Simulation summary

hybrid DFT (HSE06) predicts that the (010) surface of YBiO4 [P2/c] (ending in 2 O over Y, from the bulk band edges) has an ionization energy of 8.67 eV.
r²SCAN+rVV10 predicts that a (001) slab of Se5Sn [C2/m, monoclinic] (outermost layer Se, subsurface Se and Se, from the bulk band edges) has an ionization energy of 5.65 eV.
hybrid DFT (HSE06) predicts that a (001) slab of cotunnite-type Cl2Eu (outermost layer Cl, subsurface Eu, Cl and Cl, from the bulk band edges) has an ionization energy of 4.66 eV.
r²SCAN+rVV10 predicts that a (010) slab of BaS5Sn2 [Pccn, orthorhombic] (outermost layer half a layer of BaS, subsurface S, from the bulk band edges) has an ionization energy of 5.47 eV.
hybrid DFT (HSE06) gives a (100) slab of F6InLa [Fm-3m, cubic] (outermost layer F, subsurface LaInF4, from the bulk band edges) an ionization energy of 11.34 eV.
hybrid DFT (HSE06) predicts that a (01-1) slab of AgLaO8Se2 [P-1, triclinic] (outermost layer O, subsurface half a layer of O, LaSe and O, from the bulk band edges) has an ionization energy of 7.57 eV.
r²SCAN+rVV10 gives the (100) surface of Ga4Sb3As [P-43m] (ending in half a plane of Sb over 2 Ga, from the bulk band edges) an ionization energy of 4.78 eV.
r²SCAN+rVV10 gives the (001) surface of Ba2SiTe2S2 [P21/m] (ending in Ba over Te, from the bulk band edges) an ionization energy of 3.82 eV.
DFT (r2SCAN) gives a (010) slab of Mg2O4Pd [Cmmm, orthorhombic] (outermost layer half a layer of PdO2, subsurface O, from the bulk band edges) an ionization energy of 6.66 eV.
DFT (r2SCAN) predicts that a (111) slab of CuGd2O4 [Cmce, orthorhombic] (outermost layer O, subsurface 2 Cu, from the bulk band edges) has an ionization energy of 5.65 eV.
DFT (r2SCAN) predicts that a (112) slab of Ag2CuPS4 [I-4, tetragonal] (outermost layer S, subsurface Ag2CuP, from the bulk band edges) has an ionization energy of 6.03 eV.
hybrid DFT (HSE06) predicts that a (001) slab of AlO4Ta [C2/m, monoclinic] (outermost layer 2 O, subsurface Al, from the bulk band edges) has an ionization energy of 8.30 eV.